Formula & Space group & System & Theory & Remark & Result \\
\hline
GaN (gallium nitride) & - & Rh substitutional on Ga (Rh$_{\mathrm{Ga}}$), total spin moment of 0 μB in the +2 charge state and 1 μB in the +1 charge state & HSE & such energies were too low in their lab check & vertical emission energy for radiative electron capture at charge state +2 1.70 eV; vertical photoionisation energy for electron release from charge state +1 2.93 eV; E$_{em}$^vert (h⁺ capture, initial q = +1) 0.28 eV; vertical photoionization energy for hole emission from charge state +2 1.51 eV \\
amorphous SiO$_2$ surface with an OH density of 4.1 nm⁻² & - & MoF6 adsorbed on a full inhibitor layer of acetic acid (bound by AcOH + OH* → C2H3O2* + H2O; 3.4 per nm²), less one molecule per cell,, A = 1.45 nm² per cell & optB88-vdW//r²SCAN+rVV10 & not checked against measurements; one patch of a glass that a learned potential made; the slab has a lower form & molecular E$_{ads}$, negative for exothermic adsorption -0.31 eV \\
hexagonal lanthanum oxide & P-3m1, #164 & La vacancy defect (v$_{\mathrm{La}}$), net magnetization 1 μB (q = 0), 0 μB (q = -1), metastable geometry for q = 0 & r²SCAN & the same atoms are lower as another defect; the host itself traps this carrier about as well; this method missed its lab check & ε(0/-) − E$_v$ 0.09 eV; E$_c$ − ε(0/-) 4.14 eV \\
Mo substituting for Si at the coincidence interface of tetragonal MoSi2(110) with N-terminated TiN(111) & - & substituting on the most open Si site, one antisite atom per 0.71 nm², matched at 4:9 surface cells, rotated by 0.1°, TiN strained by 0.9% and 0.6% & r²SCAN & not checked against measurements; an idealized interface, with no sites tried inside the TiN; the antisite atom relaxes over 1 Å off that site & E$_{seg}$ relative to a substitutional site in bulk MoSi$_2$ (negative if bound) -2.84 eV \\